Computed values

According to LAK, the (110) surface plane of zinc-blende Si0.5Ge0.5 (H-terminated 9.8 Å slab) has an ionization potential of 4.77 eV.

According to PBE, the (11-20) surface of MgCdS2 (P3m1) (6.2 Å film) has an ionization potential of 6.20 eV.

According to PBE0@PBE, an isolated sheet of MoSTe (No. 8) (thickness 1 layer) has an ionization potential of 5.61 eV.

At the r2SCAN level, the (11-20) surface plane of ordered PbTe0.5S0.5 (No. 166) (8.9 Å thick film) shows an ionization potential of 4.96 eV.

At the HSE06@PBE level, the (010) surface plane of gold(III) oxide (No. 43) (12.8 Å thick film) (remark: doubtful: the step to a band edge, which was taken from another method's bands, may not hold here) shows an ionization potential of 7.47 eV.

At the revPBE level, a neutral Hf-on-Ti antisite (HfTi) in a sheet of Hf2TiS6 (36-atom supercell) shows an ionization potential of 6.04 eV.

According to PBE, the (010) surface plane of Ga2Al3P3As2 (No. 8) (7.8 Å thick film) has an ionization potential of 5.44 eV.

At the rev-vdW-DF2 level, a sheet of GeBiSbTe4 (Pm) (1 layer) (remark: doubtful) shows an ionization potential of 5.37 eV.

According to LDA, an isolated sheet of Hf2Zr2S5Se3 (No. 8) (2 ML) has an ionization potential of 6.02 eV.

At the LDA level, the (010) surface plane of Ti2N2O (No. 36) (6.0 Å thick film) shows an ionization potential of 5.05 eV.

At the SCAN level, a sheet of Sb6STe8 (C2/m) (2 layers) shows an ionization potential of 4.85 eV.

According to LDA, an isolated sheet of skippenite (Bi2Se2Te) (No. 166) (2 ML) has an ionization potential of 5.65 eV.

At the HSE06@PBE level, the (0001) surface of layered hexagonal AlN (P63/mmc) (6.3 Å film) shows an ionization potential of 6.32 eV. Experimentally, AlN (P63mc) has an ionisation energy of 9.5 eV (air-exposed epitaxial film, unchanged after sputter and anneal, synchrotron ARUPS).

At the PBE level, the (100) surface plane of In3P2Sb (No. 119) (6.5 Å thick film) shows an ionization potential of 4.72 eV.

At the PBEsol level, the (11-20) surface plane of InGa2Sb2Bi (No. 156) (4.5 Å thick film) shows an ionization potential of 4.69 eV.

At the r2SCAN+rVV10 level, the (010) surface plane of ordered Sc0.5Al0.5N (No. 33) (10.3 Å thick film) shows an ionization potential of 4.78 eV.